Calculated properties

Mo3S5Se (space group Cm) was studied in PBE+D3(BJ), where its average layer-to-layer distance equals 6.056 Å.

Measurements on Al0.40Ga0.60As (alloy, F-43m) find a band gap of 1.92 eV (film, 296 K, band-edge photoluminescence peak energy, composition by AES). Al2Ga3As5 (space group Cm) was studied in HSE06, where its calculated maximum bandgap in the neighbourhood of the Fermi energy equals 1.716 eV and its calculated E_gap (HOMO-LUMO) equals 1.716 eV.

Within GFN1-xTB (tight binding), As substituting for S (site 5 of 6) in WTiMoS6 (space group P3m1) (16.7% As) is found to have a density of electronic states g(E) within roughly 0.4 eV on either side of the Fermi level of 0.751 states/eV per atom.

In2Li2Rb3CsCl12 (space group R3m) was studied in r2SCAN, where its formation energy equals -1.92 eV per atom.

Within PBEsol, a freestanding sheet of SnNiO2 (remark: doubtful: the gap is so narrow that the bands may be crossed or inverted) is found to have a calculated E_gap of 0.14 eV.

A freestanding sheet of PtHfS2Se2 (space group Pm) (2 layers) was studied in rev-vdW-DF2 (remark: doubtful: the gap is so narrow that the bands may be inverted), where its CBM effective mass equals 0.49 m_0.

Within PBEsol, CoFeB (space group Fmmm) is found to have a density of electronic states g(E) within roughly 0.4 eV on either side of the Fermi level of 0.879 states/eV per atom, a spin polarization near EF of -26.35 % and a maximum atom-resolved spin moment of 1.734 Bohr magnetons.

Within PBE, substitutional indium on the mercury site (In_Hg) in HgCdTe2 (space group R3m) (1 in 7) is found to have a calculated E_gap (HOMO-LUMO) of 0.000 eV.